formula  symmetry  case  functional  remark  result
V_O defect in the interface region of Al2O3 on Ge(001)  -  0.4 Å into the amorphous Al2O3 from interface 1, the upper (001) face of Ge against Al2O3, at a site bonded to 1 Al + 2 Ge, Fermi level at the VBM of Ge, against O2 molecules  HISS  one site in one model; includes a wider rearrangement of the stack; the carrier is trapped on other atoms nearby; its rebonding leaves an atom further out short of a bond; not checked against measurements  E_f (q = -1) 4.85 eV; E_f (q = -2) 5.64 eV
amorphous 3:1:1 indium-gallium-zinc oxide  -  O atom (bonded to 1 In and 3 Zn; 2.96 Å from the defect) at an O vacancy with one H 3.6 Å away (charge -1; as H on metal; the missing O was bonded to 2 In and 1 Zn; the metals nearest to the vacant site are In at 1.6 Å, In at 2.1 Å, In at 2.2 Å, Zn at 2.6 Å and Zn at 3.1 Å)  HSE06 on r2SCAN geometries  such values missed their lab check; a learned potential made the glass; it may ionize in a larger cell; metals trap two of the electrons, and in HSE06 such forms are almost never as stable as charge +1  electric quadrupole coupling constant C_Q of the O-17 nucleus -3.57 MHz
InGaZnO4 in a low-density amorphous state at 4.75 g/cm³  -  Ga atom (bonded to 4 O; 3.88 Å from the defect) at an O vacancy with one H 4.1 Å away (charge +1; as H on metal; the missing O was bonded to 2 Ga and 1 Zn; the metals nearest to the vacant site are Zn at 2.0 Å, Ga at 2.5 Å, Ga at 3.3 Å, In at 3.6 Å and In at 3.7 Å)  r²SCAN  not checked against measurements; a learned potential made the glass; includes a lasting rearrangement of the glass; without the cell's charged background, about 0.2 eV higher per unit of positive charge; with the core hole its sign may differ  initial-state Ga 1s core-level binding energy shift relative to the Ga average in the defect-free film 0.18 eV; initial-state Ga 1s core-level binding energy shift relative to the same atom in the defect-free structure 0.02 eV
tetragonal SrTiO3  -  Cr substitutional on Ti, charge 0, spin 1, about C1 symmetry, nucleus: O with 1 Ti at 1.89 Å, 1 Cr at 2.01 Å and 2 Sr at 2.65 to 2.67 Å, 2.01 Å from the atom with the most spin  r2SCAN on HSE06 geometries  some of the distortion may be the host's own  quadrupolar coupling constant χ of oxygen-17 -2.13 MHz; spin density integrated over the atom's Voronoi cell 0.001 electrons
(101) surface of α-cristobalite SiO2 with OCH3 at a coverage of 4.9 nm⁻²  -  surface C atom (bonded to 3 H, and to C of the adsorbate; 0.2 Å above the adsorbate-free surface's top heavy atom) beside reacted CO (turned into C2H3O (with CH3 from the slab, on O)), coverage 0.61 per nm²  r2SCAN+rVV10  other products may be lower  r(C-H) 1.09 Å; d(C_surf–C_ads) 1.50 Å
HfSiO4  I41/amd  complex of a F substitutional on O and a F substitutional on O, charge +1, spin 1/2, about C2 symmetry, nucleus: Hf with 8 O at 2.11 to 2.27 Å, 3.66 Å from the atom with the most spin, mean of 2 alike  r2SCAN on HSE06 geometries  this charge is never the stable one  spin density integrated over the atom's Voronoi cell 0.005 electrons
a free-standing (101) film of 6 cation layers cut from tetragonal (P42/nmc) Hf0.5Zr0.5O2  -  indexed on a 3.6 × 3.6 × 5.2 Å cell, Hf and Zr in alternate planes, bare, doped with 2 Ga for Hf and 1 O vacancy per 45 Å² cell, dopants in the outermost cation layer  one-shot HSE06 on r2SCAN+rVV10 orbitals and geometries  not checked against measurements; the doped film is only metastable; the k-mesh can miss a band edge  ionization energy (IE) on the side nearer the dopant atoms 7.89 eV; far-side ionization potential (IP) 7.89 eV; electron affinity E_ea of the film face nearer the dopant atoms 2.88 eV; depth of the conduction band minimum below the vacuum level of the far face 2.88 eV; calculated bandgap energy (counting any surface states) 5.01 eV
SiF2I2(ads) on Ti5Si3(0001) with Si/Ti termination  -  -  detailed balance with unit sticking on RPBE//rev-vdW-DF2  the same calculation in rev-vdW-DF2 missed its lab check on binding energies; the program warned about an electronic state; an adsorbate has partly split  log10 of the thermal desorption rate constant k_des in s⁻¹ at 200 °C 4.6; log10 of the thermal desorption rate constant k_des in s⁻¹ at 300 °C 6.7; log10 of the thermal desorption rate constant k_des in s⁻¹ at 400 °C 8.2
Si(110) slab with H atoms on the remaining surface sites  -  band of the O-H stretch of OH bonded to Si (one mode per cell) at the reacting site after the step H2O(g) → OH* + H* (at two bonded surface atoms (bare Si and bare Si)), 1.3 nm² cell  PBEsol  the product may have lower forms  harmonic vibrational wavenumber ν̃ 3589 cm-1
reaction HOCl + SiH(GeH3)3 → HCl + SiH(GeH3)2(OGeH3) in aqueous solution  -  undissociated molecules at 1 mol/L in pure water, no explicit solvent  DLPNO-CCSD(T)/CBS//B3LYP-D4 plus ωB97M-V/SMD solvation  checked against only a few measurements  G(products) − G(reactants) at 25 °C -323.9 kJ mol⁻¹
the reaction CH3* → CH2* + H* on Si-terminated tetragonal WSi2(112) precovered with 4.8 CH3 per nm²  -  1.24 nm² cell  harmonic transition-state theory on rev-vdW-DF2  this method missed its lab check on clean surfaces' barriers; the surface itself rearranges  log10 of the forward rate constant in s⁻¹ at 200 °C 8.9; log10 of the forward rate constant in s⁻¹ at 300 °C 9.5; log10 of the forward rate constant in s⁻¹ at 400 °C 10.0; common logarithm of the rate constant of the back reaction in s⁻¹ per site, at 300 °C and unit coverages 5.7
O vacancy near the amorphous Al2O3/β-Ga2O3(-201) interface  -  1.0 Å into the amorphous Al2O3 from interface 2, total charge 0, reaction: the O vacancy + H2 → 2 H on its cations  r2SCAN + transition-state theory with a kT/h prefactor  one path at one site in one model; not checked against measurements  log₁₀ of the forward reaction rate (s⁻¹) including zero-point energy at 125 °C 2.3; log₁₀ of the forward reaction rate (s⁻¹) including zero-point energy at 400 °C 6.9; log10 of the reverse-reaction rate per second with zero-point vibrational energy correction, 125 °C -21.5; log10 of the reverse-reaction rate per second with zero-point vibrational energy correction, 400 °C -7.2
F interstitial near the amorphous Al2O3/amorphous InGaZnO4 interface  -  0.2 Å into the amorphous Al2O3 from interface 1, bonded to 2 Al at charge +1, bonded to 3 Al at charge -1  HSE06  one site in one model  integrated spin density in charge state 0 1 Bohr magnetons; length of the shortest bond formed by the F atom, with Al, charge state 0 1.917 Å; partial charge of the fluorine atom from intrinsic atomic orbitals, charge state 0 -0.49 e; largest Hirshfeld-projected spin on any one atom, an O atom, charge state 0 0.45 Bohr magnetons
cyclo[CCHCHCHCHCH]* → cyclo[CCCHCHCHCH]* + H* on Pt(111)  -  -  rev-vdW-DF2  this method missed its lab check  activation energy from the adsorbed reactant 0.84 eV
Nb  Im-3m  migration of the Ir interstitial  r²SCAN  not checked against measurements; activation energies built on it missed their lab check  migration energy for three-dimensional diffusion 0.05 eV
reaction Al(CH3)3* → Al(CH3)2* + CH3* on Al/Sc-terminated Al3Sc(111) precovered with 4.3 N(CH3)2 per nm²  -  1.16 nm² cell  RPBE//rev-vdW-DF2  this method puts whole depositions too far uphill; the surface itself rearranges  ΔE_rxn (species adsorbed separately) 0.17 eV